Simulation summary

We ran GLLB-SC on c-boron nitride (+2% (111) biaxial strain, out-of-plane dimension fixed) and found that its directionally averaged hole effective mass (harmonic mean) is 0.550 mₑ.